- MgO in Fm3̄m, phosphorus at an interstitial site, charge state -1: HSE06 on-site force constant of P along the softest direction 21.3 eV/Å², on-site force constant of P along the intermediate principal axis 21.3 eV/Å², largest eigenvalue of the on-site force-constant matrix of P 41.9 eV/Å²